formula	space group	method	result
CsBiCr2O8	No. 12	r2SCAN	formation enthalpy -1.85 eV per atom
AgTi4S8	No. 166	r2SCAN	λ at the reflectance dip 440 nm; reflectivity at the dip 24 %
PdPtAgSb	No. 216	r2SCAN	R(450 nm) 52 %; R(550 nm) 43 %; R(633 nm) 33 %; R(650 nm) 34 %
BaZn4Ge3	No. 123	r2SCAN	elastic constant C11 105 GPa; elastic constant C12 42.2 GPa; elastic constant C13 45.5 GPa; elastic constant C33 106 GPa; elastic constant C44 48.6 GPa; elastic constant C66 37.4 GPa
CsK2InBr6	No. 146	r2SCAN+rVV10	average Bader volume of Cs 39.6 Å^3; average Bader volume of K 22.5 Å^3; average Bader volume of In 15.3 Å^3; average Bader volume of Br 43.5 Å^3
BaIrAuSb2	No. 129	r2SCAN+rVV10	intraband plasma frequency 4.52 eV; Fermi velocity vF (rms) 7.11 ×10⁵ m/s; ρ0 × λ 17.9 ×10⁻¹⁶ Ω m²; minimum plasma energy ħω_p 3.39 eV; largest principal value of ωp 4.99 eV; figure of merit ρλ along the optimal transport axis 14.9 ×10⁻¹⁶ Ω m²
LiB2AsO6	No. 148	r2SCAN shifted to the HSE06 gap	absorption threshold for vertical transitions at α = 1 μm⁻¹ 5.94 eV; computed absorption onset relative to the band gap 0.22 eV; absorption threshold for vertical transitions at α = 10 μm⁻¹ 6.81 eV; coefficient of direct absorption for 589 nm light 0.00 per μm; ideal solar cell efficiency for a 0.5 μm thick absorber with direct absorption only 0.0 %
Ti2Pd8Au	No. 12	r2SCAN	shortest Ti–Pd bond length 2.57 angstrom; shortest Pd–Au bond length 2.75 angstrom